{"formula": "N-doped Σ3(110) twist grain boundary in bcc molybdenum", "case": "one solute atom per 0.84 nm²", "xc": "DFT-PBEsol", "remark": "the same calculation in r2SCAN missed its lab check", "segregation energy at the most stable site, relative to an interstitial site in bulk Mo (negative = favorable segregation) [eV]": -1.35}
{"formula": "O segregant at the N-terminated Mo(110)/TiN(111) coincidence interface", "case": "one solute atom per 0.98 nm², matched at 14:13 surface cells, rotated by 0.8°, TiN strained by 0.2% and -2.7%", "xc": "RPBE", "remark": "not checked against measurements; an idealized interface, with no sites tried inside the TiN", "segregation energy at the most stable site, relative to an interstitial site in bulk Mo (negative = favorable segregation) [eV]": -1.85}
{"formula": "B at the coincidence interface of Mo(110) with bcc Ta(110)", "case": "substituting on the most compressed Mo site, one solute atom per 0.63 nm², matched at 9:8 surface cells, rotated by 19.5°, Ta strained by 1.1% and 1.1%", "xc": "DFT-r2SCAN", "remark": "not checked against measurements; an idealized interface, with no sites tried inside the Ta; an atom of the conductor has entered the other material", "segregation energy with respect to the interstitial solute in bulk Mo (negative if bound) [eV]": 0.40}
{"formula": "O at the Mo(110)/TaN(0001) coincidence interface with Ta-terminated WC-type TaN", "case": "most stable interstitial site, one solute atom per 1.05 nm², matched at 15:14 surface cells, rotated by 0.4°, TaN strained by 1.4% and -0.7%", "xc": "DFT-r2SCAN", "remark": "not checked against measurements; an idealized interface, with no sites tried inside the TaN", "segregation energy with respect to the interstitial solute in bulk Mo (negative if bound) [eV]": -2.62}